Calculated properties

MS-B86bl predicts that the (10-11) surface of Co4Cu [R-3m] (8.5 Å film) has a work function of 4.39 eV.
HSE06 gives the VIrCuGa (110) surface [F-43m, cubic] (t_film = 18.9 Å) (remark: doubtful: it includes the strain energy of another functional's geometry) a surface energy of 1.99 J/m2.
LDA gives the Ru_Mo defect in MoP₂ [Cmc2₁, orthorhombic] (site fraction 1/12) a density of states within about 0.4 eV of the Fermi level of 0.207 states/eV per atom.
SevenNet-0 (machine-learned potential) gives B20 CrGe a volume of 13.6 Å³/atom.
PBEsol gives Ag substituting for Zn (site 2 of 3) in Zn2SiO4-V [Imma] (1 in 8) (remark: doubtful) a calculated widest gap near the Fermi level of 1.303 eV. In the lab, undoped Zn2SiO4 (willemite, R-3) shows a band gap of 5.4 eV.
PBEsol gives Sn₂Ge₆S₄TeSe₃ [Cm, monoclinic] an energy of formation of -0.28 eV/atom.
HSE06 gives the (100) surface of Sc2SbSe [Pnma] (6.8 Å film) a density of states within about 0.2 eV of the Fermi level of 0.548 states/eV per atom.
r2SCAN+rVV10 gives the Mg_Mn defect in MnAl [Pm-3m, cubic] (site fraction 1/16) (remark: doubtful) a net spin moment of the cell of 47.94 μB.
r2SCAN predicts that Ta₄NbC₄ [I4/m, tetragonal] has a density of states within about 0.2 eV of the Fermi level of 0.323 states/eV per atom.
r2SCAN predicts that the Rh_Co defect in L12-ordered CoPt₃ (site fraction 1/8) (remark: doubtful) has a density of states within about 0.4 eV of the Fermi level of 0.867 states/eV per atom, a spin polarisation near the Fermi level of -14.43 %, a net spin moment of the cell of 19.82 μB and a largest spin moment on one atom of 2.304 μB.
revTPSS gives Sc₂Ti₂SiGe [Imma, orthorhombic] (remark: doubtful: it includes the strain energy of another functional's geometry) an energy of formation of -0.79 eV/atom.
HSE06 gives the BaAgI₃ (001) surface [C2/m, monoclinic] (t_film = 15.2 Å) a surface energy of 0.14 J/m2.